| compound | symmetry | theory | computed E_g [eV] |
|---|---|---|---|
| Co2 O3 Sr1 | Cmmm | HSE03 | 0.0 |
| Hg2Pb2SSe3 | P3m1 | HSE06 | 0.9 |
| Al3 Cu2 Ir1 | P4/mmm | v2-sregTM | 0.0 |
| Y3PdIn5 | P-62m | HSE06 | 0.0 |